Computed values

one boron atom on free-standing monolayer hexagonal BN with a four-atom pore made by removing one N and its three neighbours | r2SCAN+rVV10 (remark: r2SCAN+rVV10 missed the one such barrier measured; the atom falls into the opening, which then holds it; leaving the opening costs more; changing places with one of the sheet's atoms may be far easier) | activation energy for crossing the sheet from the site where it lands 0.00 eV
cubic Ir [#225], (100) cleavage through a layer of interstitial H, after cleavage and relaxation with H left on the surface, electrically neutral slab, plane-to-plane distance 1.92 Å where cut, H areal density in the plane 13.54 atoms/nm² or 1 per primitive mesh | DFT (r2SCAN) | partial charge on hydrogen from Bader analysis -0.12 e | shortest hydrogen-iridium distance 1.783 angstrom | H height above the topmost host atom 1.15 angstrom